Calculations on a layer of adsorbed CH₃O on Mo/Si-terminated tetragonal MoSi₂(110) (in-plane cell area 1.25 nm²) with r²SCAN+rVV10//rev-vdW-DF2 (remark: not checked against measurements) yield an integral formation energy per adsorbate at 0.8 nm⁻² coverage, vs. CH₄(g), H₂O(g) and H₂(g) of 0.29 eV, an integral formation energy per adsorbate at 2.4 nm⁻² coverage, vs. CH₄(g), H₂O(g) and H₂(g) of 0.33 eV, an integral formation energy per adsorbate at 4.0 nm⁻² coverage, vs. CH₄(g), H₂O(g) and H₂(g) of 0.39 eV, an integral formation energy per adsorbate at 5.6 nm⁻² coverage, vs. CH₄(g), H₂O(g) and H₂(g) of 0.44 eV, an integral formation energy per adsorbate at 6.4 nm⁻² coverage, vs. CH₄(g), H₂O(g) and H₂(g) of 0.48 eV and an integral formation energy per adsorbate at 7.2 nm⁻² coverage, vs. CH₄(g), H₂O(g) and H₂(g) of 0.50 eV. Calculations on CH₂CHCH₂ adlayer on the Mo(111) surface (in-plane cell area 1.2 nm²) with RPBE//rev-vdW-DF2 yield a mean reaction energy per adsorbate for forming the adlayer from CH₄(g) and H₂(g), at 0.8 nm⁻² of 2.69 eV, a mean reaction energy per adsorbate for forming the adlayer from CH₄(g) and H₂(g), at 1.7 nm⁻² of 2.79 eV, a mean reaction energy per adsorbate for forming the adlayer from CH₄(g) and H₂(g), at 2.5 nm⁻² of 2.80 eV, a mean reaction energy per adsorbate for forming the adlayer from CH₄(g) and H₂(g), at 3.3 nm⁻² of 2.87 eV, a mean reaction energy per adsorbate for forming the adlayer from CH₄(g) and H₂(g), at 4.2 nm⁻² of 3.02 eV and a mean reaction energy per adsorbate for forming the adlayer from CH₄(g) and H₂(g), at 5.0 nm⁻² of 3.34 eV. Calculations on an adlayer of NH on Si-terminated C49-TiSi2(021) (axes a < c < b) (1.36 nm² cell) with optB88-vdW//rev-vdW-DF2 (remark: not checked against measurements; the surface itself rearranges; a forced packing, past saturation) yield a mean reaction energy per adsorbate for forming the adlayer from NH₃(g) and H₂(g), at 16.2 nm⁻² of -0.34 eV. With r²SCAN+rVV10//rev-vdW-DF2, we obtain for an adlayer of SiH on Ru(10-15) (1.35 nm² cell) a mean reaction energy per adsorbate for forming the adlayer from SiH₄(g) and H₂(g), at 0.7 nm⁻² of -2.76 eV, a mean reaction energy per adsorbate for forming the adlayer from SiH₄(g) and H₂(g), at 5.9 nm⁻² of -2.47 eV, a mean reaction energy per adsorbate for forming the adlayer from SiH₄(g) and H₂(g), at 8.9 nm⁻² of -2.19 eV, a mean reaction energy per adsorbate for forming the adlayer from SiH₄(g) and H₂(g), at 10.3 nm⁻² of -2.13 eV, a mean reaction energy per adsorbate for forming the adlayer from SiH₄(g) and H₂(g), at 11.8 nm⁻² of -2.07 eV and a mean reaction energy per adsorbate for forming the adlayer from SiH₄(g) and H₂(g), at 13.3 nm⁻² of -1.86 eV.